Simulation summary

Q: What does GGA-PBE give for the (10-11) surface of hexagonal GeSb2Te4 (space group R-3m) (7.5 Å film)?
A: The electron work function is 4.90 eV.

Task: estimate the GGA-PBE result for the (110) surface of zinc-blende GaP (space group F-43m) (15.6 Å film).
Answer: mean distance to the closest neighbouring atom 2.368 Å, geometric slab thickness excluding atomic radii 14.04 Å and smallest interatomic separation 2.343 Å

Q: What does PET-MAD-S 1.6 (machine-learned potential) give for rhombohedral B2GaAl2P5 (space group R3m)?
A: The C44 is 60.99 GPa and the maximum zone-centre vibrational frequency of the computational cell is 719.3 cm^-1.

Task: estimate the GGA-PBEsol result for a (001)-oriented surface of monoclinic GeSi3 (space group P2/m) (d_slab = 13.5 Å, hydrogen termination).
Answer: conduction band minimum below the vacuum level 3.79 eV